Calculated properties

Br1 Cl1 Li2 [P-4m2], neutral Cl vacancy defect (VCl), 32 atoms/cell / WC / net spin magnetic moment per cell: 1 μ_B / largest local magnetic moment (spin contribution): 0.022 μ_B